Calculated properties

According to r2SCAN, MnN in F-43m, no. 216 has a real part of the dielectric function at 633 nm of 1.0 and an ε2 at 633 nm of 14.
According to r2SCAN, Ti4Nb2Mo in P-1, no. 2 has a real part of the dielectric function at 633 nm of -5.6 and an ε2 at 633 nm of 22.
According to r2SCAN, Y6RhCu5 in Cmmm, no. 65 has a real part of the dielectric function at 633 nm of -3.3 and an ε2 at 633 nm of 6.8.
At the r2SCAN level, IrPtGe4 in I41/amd shows a real part of the dielectric function at 633 nm of -6.3 and an ε2 at 633 nm of 16.